According to DFT (LDA), the (11-20) surface of Mg3Au2Ag2 (space group R-3m) (9.2 Å film) has a work function of 4.14 eV.

At the DFT (LDA) level, a (11-20)-oriented SnNi2Sb surface (space group P-6m2) (film thickness 5.9 Å) shows a work function of 4.72 eV.

At the HSEsol level, a (100)-oriented PbAu2Y2 surface (space group P4_2/mnm) (film thickness 15.9 Å) shows a work function of 3.57 eV.

At the PBEsol+SOC level, a (110)-oriented slab of AlCe (around 9 Å in thickness) shows a work function of 3.02 eV.

According to DFT-HSE06, the V_{Se}^0 defect (site 1 of 5) in a sheet of TaHf2SSe5 (27-atom supercell) has a work function of 4.87 eV.

At the MS-B86bl level, the (100) surface of CaNiAgGe (space group P4/nmm) (7.9 Å film) shows a work function of 3.07 eV.

According to DFT-HSE06, a (100)-oriented SnScBa surface (space group P4/nmm) (film thickness 7.4 Å) has a work function of 3.03 eV.

According to DFT-HSE06, a (010)-oriented Ag5IrSc6 surface (space group Cmmm) (film thickness 21.4 Å) has a work function of 3.70 eV.

According to DFT-HSE06, a (110)-oriented Au4HfSc surface (space group P4/mmm) (film thickness 9.9 Å) has a work function of 4.55 eV.

According to DFT-PBEsol, the (100) surface of CaPdCd (space group Pnma) (10.8 Å film) has a work function of 4.08 eV.

According to PBEsol+SOC, a (110)-oriented Al2Co3Ti5 surface (space group P4/mmm) (film thickness 4.0 Å) has a work function of 4.08 eV.

According to r2SCAN+rVV10, a (101)-oriented Pd3Mn2 surface (space group I4/mmm) (film thickness 9.0 Å) (remark: not the ground state) has a work function of 4.14 eV.

When Cr2B (Fddd) is measured, the work function is 2.46 eV (extrapolated to 0 K from linear high-temperature dependence). At the DFT-HSE06 level, a (010)-oriented orthorhombic dichromium boride surface (film thickness 7.3 Å) shows a work function of 3.85 eV.

At the DFT-PBEsol level, a (100)-oriented slab of Al2IrTi (thickness ≈ 8 Å, Ge substituted for the outermost Al) shows a work function of 4.32 eV.

According to DFT-r2SCAN, Cl substituting for Se (next to 2 Pt and 1 Ta) in a sheet of TaPtS2Se2 (25% Cl) (remark: doubtful) has a work function of 5.45 eV.

At the DFT-PBEsol level, a (100)-oriented NiCaPN surface (space group P4/nmm) (film thickness 9.0 Å) shows a work function of 3.40 eV.

According to r2SCAN+rVV10, a (100)-oriented Cu4Co3 surface (space group I4mm) (film thickness 6.2 Å) has a work function of 4.50 eV.

At the MVS level, a (11-20)-oriented TiZr3As4 surface (space group P3m1) (film thickness 9.3 Å) shows a work function of 3.99 eV.

At the rVV10 level, a freestanding sheet of SnAsTe3 (space group R3m) (layer count 2) shows a work function of 5.11 eV.

At the DFT (LDA) level, the (100) surface of AgPSe (space group Pnma) (18.4 Å film) shows a work function of 4.76 eV.

At the DFT-HSE06 level, a (110)-oriented Ru3Nb5 surface (space group P4/mmm) (film thickness 4.5 Å) shows a work function of 4.28 eV.

According to DFT-PBEsol, a (11-20)-oriented Sc2SiS surface (space group R-3m) (film thickness 7.4 Å) has a work function of 3.88 eV.

According to r2SCAN+SOC, the (110) surface of ZrNb2Mo (space group P4/mmm) (6.8 Å film) has a work function of 4.43 eV.

According to DFT-PBEsol, a (100)-oriented PtKRbTe2 surface (space group Imm2) (film thickness 4.0 Å) (remark: doubtful) has a work function of 3.43 eV.

At the DFT-HSE06 level, a (110)-oriented Ni5Sc4Sr surface (space group P4/mmm) (film thickness 4.5 Å) shows a work function of 2.81 eV.

At the DFT-r2SCAN level, the (10-10) surface of PdCu3 (space group P63/mmc) (9.0 Å film) shows a work function of 4.88 eV.

According to DFT-r2SCAN, the (110) surface of Ti3Ru (space group Fm-3m) (8.8 Å film) has a work function of 4.13 eV.

At the MVS level, a (11-20)-oriented BiSn2Au surface (space group R3m) (film thickness 8.5 Å) shows a work function of 4.21 eV.

At the DFT (LDA) level, the (001) surface of ZrNiSi2 (space group Cmcm) (9.6 Å film) shows a work function of 4.69 eV.

According to DFT-PBEsol, a (100)-oriented MoGeSi surface (space group P4/nmm) (film thickness 6.8 Å) has a work function of 4.73 eV.

At the DFT-PBEsol level, a (001)-oriented chromium tetraboride surface (space group Pnnm) (film thickness 8.5 Å) shows a work function of 4.80 eV.

According to HSE12s, a (001)-oriented Rh8Nb surface (space group I4/mmm) (film thickness 5.7 Å) has a work function of 4.75 eV.